Calculated properties

Compound & Symmetry & Case & Method & Wavenumber of the lowest-lying optical phonon at the Brillouin zone centre (negative if imaginary) [cm⁻¹] \\
\hline
MgIn$_{2}$Cl$_{4}$ (magnesium indium chloride) & C2/m & - & rVV10 & 30.71 \\
NaYIn$_{2}$Br$_{6}$ (sodium yttrium indium bromide) & R3 & - & SevenNet-0 (machine-learned potential) & 21.06 \\
CsLiGeF6 & P312 & +3% biaxial strain in the (0001) plane, other dimensions held & hybrid DFT (HSE06) & 40.75 \\
intermetallic WMo$_{2}$Pt & P4/mmm & - & EAM (force field) & 81.39 \\